DFT results

crystal & space group & case & theory & result \\
\hline
KNa2VO4 & I-42m & at 2.5 GPa & PBEsol & lowest q = 0 optical phonon frequency ν$_{opt}$ (minus sign if imaginary) 142.9 1/cm; ⟨ε$_{∞}$⟩ 2.935; directionally averaged long-wavelength refractive index 1.713; linear birefringence (e-ray index minus o-ray index) 0.007 \\
Na$_{2}$AcLaSe$_{4}$ & P2/m & - & PBEsol & transverse elastic wave velocity in the polycrystal 1.949 km s⁻¹; θ$_{D}$^el 210.6 K \\
Hf4ZnC2S & P-6m2 & - & MACE-MPA-0 (machine-learned potential) & bulk elastic modulus 130 GPa \\
Ta$_{2}$V$_{3}$Cr & R-3m & at the lattice parameters of Zr$_{2}$V$_{3}$Cr & HSE12s & theoretical E$_{gap}$ 0.00 eV \\